SnSb6Te10 (R-3m) by LDA (remark: doubtful: the gap is so narrow that the bands may be crossed or inverted) → computed E_g^dir 0.135 eV
IrRh2Fe3Co2 (Fmmm) by MACE-MPA-0 (machine-learned potential) → polycrystalline shear modulus in the Voigt-Reuss-Hill approximation 81.65 GPa, polycrystalline Young's modulus (Hill) 213.6 GPa, ν_VRH 0.308, polycrystalline P-wave velocity 5.172 km/s, speed of sound (shear waves, polycrystal) 2.726 km/s, Debye characteristic temperature from elastic data 386.8 K
Nb2Au (I4/mcm) by SevenNet-l3i5 (machine-learned potential) → mean atomic volume 19.2 A^3/atom
HfPdMn (I4mm) by r2SCAN → magnetic moment per atom 0.00 Bohr magnetons per atom
Si9C7 (R3m), at 2 GPa by r2SCAN+rVV10 (remark: doubtful) → N(E) within ~0.4 eV of E_F 0.211 states/eV per atom
Ca4WSnO8 (P4/mmm) by PBEsol → N(E) within ~0.4 eV of E_F 0.197 states/eV per atom
Y3PdIn5 (P-62m) by r2SCAN → enthalpy of formation -0.74 eV per atom
ZrTi4Co (P4/mmm) by HSE06 → N(E) within ~0.2 eV of E_F 0.730 states/eV per atom, spin polarization near E_F -3.76 %, largest local magnetic moment (spin contribution) 1.623 Bohr magnetons
Ca2AuO2I (R-3m), +1.5% biaxial strain in the (10-10) plane, other dimensions held by r2SCAN → mean nearest-neighbour distance 2.340 Å, minimum first-shell distance around O 2.023 Å, first-shell O bond distance (max.) 2.023 Å
Co2HfSi2 (I4/mmm) by PET-OMat-S (machine-learned potential) → mean atomic volume 13.4 A^3/atom
C24H22N2O4 (P-1), at 1.5 GPa by r2SCAN+D3(BJ) → first-shell H bond distance (max.) 1.093 Å
RuPtPdCu (F-43m), on the lattice of FePtPdCu by HSE06 → magnetic moment per atom 0.86 Bohr magnetons per atom